crystal; symmetry; functional; result
Bi3AsSe3; P21/m; r2SCAN+rVV10; "⟨q_Bader⟩(Bi) 1.00 e; ⟨q_Bader⟩(As) -0.78 e; ⟨q_Bader⟩(Se) -0.74 e"
FeCo6; R-3m; r2SCAN; "⟨q_Bader⟩(Fe) 0.26 e; ⟨q_Bader⟩(Co) -0.04 e"
RbBa2Ni2F9; R3m; r2SCAN+U; "⟨q_Bader⟩(Rb) 0.90 e; ⟨q_Bader⟩(Ba) 1.74 e; ⟨q_Bader⟩(Ni) 1.47 e; ⟨q_Bader⟩(F) -0.81 e"
K2PdTeSe; Imm2; r2SCAN+rVV10; "⟨q_Bader⟩(K) 0.79 e; ⟨q_Bader⟩(Pd) -0.11 e; ⟨q_Bader⟩(Te) -0.61 e; ⟨q_Bader⟩(Se) -0.85 e"
Sr3Sc2TeO9; P-3m1; r2SCAN; "⟨q_Bader⟩(Sr) 1.64 e; ⟨q_Bader⟩(Sc) 2.07 e; ⟨q_Bader⟩(Te) 3.48 e; ⟨q_Bader⟩(O) -1.39 e"
BaSr2ZrO5; Immm; r2SCAN; "⟨q_Bader⟩(Ba) 1.56 e; ⟨q_Bader⟩(Sr) 1.56 e; ⟨q_Bader⟩(Zr) 2.60 e; ⟨q_Bader⟩(O) -1.46 e"
BaNi5As2; Immm; r2SCAN; "⟨q_Bader⟩(Ba) 1.18 e; ⟨q_Bader⟩(Ni) -0.03 e; ⟨q_Bader⟩(As) -0.51 e"
Nb4NiSi; I422; r2SCAN; "⟨q_Bader⟩(Nb) 0.63 e; ⟨q_Bader⟩(Ni) -1.24 e; ⟨q_Bader⟩(Si) -1.29 e"
KAuPaTe3; Cmcm; r2SCAN+rVV10; "⟨q_Bader⟩(K) 0.81 e; ⟨q_Bader⟩(Au) -0.43 e; ⟨q_Bader⟩(Pa) 1.91 e; ⟨q_Bader⟩(Te) -0.76 e"
NpSe2BrCl; P-1; r2SCAN+rVV10; "⟨q_Bader⟩(Np) 2.00 e; ⟨q_Bader⟩(Se) -0.36 e; ⟨q_Bader⟩(Br) -0.61 e; ⟨q_Bader⟩(Cl) -0.67 e"
Co2V2O5(SeO3)2; P21/m; r2SCAN+U; "⟨q_Bader⟩(Co) 1.50 e; ⟨q_Bader⟩(V) 2.28 e; ⟨q_Bader⟩(Se) 2.12 e; ⟨q_Bader⟩(O) -1.07 e"
Y5AlS4; I4/m; r2SCAN; "⟨q_Bader⟩(Y) 1.68 e; ⟨q_Bader⟩(Al) -1.86 e; ⟨q_Bader⟩(S) -1.63 e"
Sr2AuZn; Amm2; r2SCAN; "⟨q_Bader⟩(Sr) 1.27 e; ⟨q_Bader⟩(Au) -1.67 e; ⟨q_Bader⟩(Zn) -0.88 e"
La2HgS4; C2/m; r2SCAN+rVV10; "⟨q_Bader⟩(La) 1.95 e; ⟨q_Bader⟩(Hg) 0.52 e; ⟨q_Bader⟩(S) -1.11 e"
MgV2Pd8; C2/m; r2SCAN; "⟨q_Bader⟩(Mg) 1.61 e; ⟨q_Bader⟩(V) 1.21 e; ⟨q_Bader⟩(Pd) -0.50 e"
ZrMoAl; Amm2; r2SCAN; "⟨q_Bader⟩(Zr) 1.26 e; ⟨q_Bader⟩(Mo) -1.41 e; ⟨q_Bader⟩(Al) 0.16 e"
Fe3GeC; Cmcm; r2SCAN; "⟨q_Bader⟩(Fe) 0.54 e; ⟨q_Bader⟩(Ge) -0.37 e; ⟨q_Bader⟩(C) -1.25 e"
BaSnV2O8; P-3; r2SCAN; "⟨q_Bader⟩(Ba) 1.69 e; ⟨q_Bader⟩(Sn) 2.68 e; ⟨q_Bader⟩(V) 2.27 e; ⟨q_Bader⟩(O) -1.11 e"
ScInF6; R-3; r2SCAN; "⟨q_Bader⟩(Sc) 2.28 e; ⟨q_Bader⟩(In) 2.26 e; ⟨q_Bader⟩(F) -0.76 e"
Ti2V4Al3C3; C2/c; r2SCAN; "⟨q_Bader⟩(Ti) 1.42 e; ⟨q_Bader⟩(V) 1.05 e; ⟨q_Bader⟩(Al) -0.50 e; ⟨q_Bader⟩(C) -1.85 e"
Sr6Ni5O15; R32; r2SCAN+U; "⟨q_Bader⟩(Sr) 1.64 e; ⟨q_Bader⟩(Ni) 1.44 e; ⟨q_Bader⟩(O) -1.13 e"
SrNiAlSi2; I-4m2; r2SCAN; "⟨q_Bader⟩(Sr) 1.31 e; ⟨q_Bader⟩(Ni) -0.43 e; ⟨q_Bader⟩(Al) 1.86 e; ⟨q_Bader⟩(Si) -1.37 e"
SiBiP; Cc; r2SCAN+rVV10; "⟨q_Bader⟩(Si) 1.46 e; ⟨q_Bader⟩(Bi) 0.11 e; ⟨q_Bader⟩(P) -1.57 e"
Hf8Ni3Ag; P4/mmm; r2SCAN; "⟨q_Bader⟩(Hf) 0.72 e; ⟨q_Bader⟩(Ni) -1.39 e; ⟨q_Bader⟩(Ag) -1.12 e"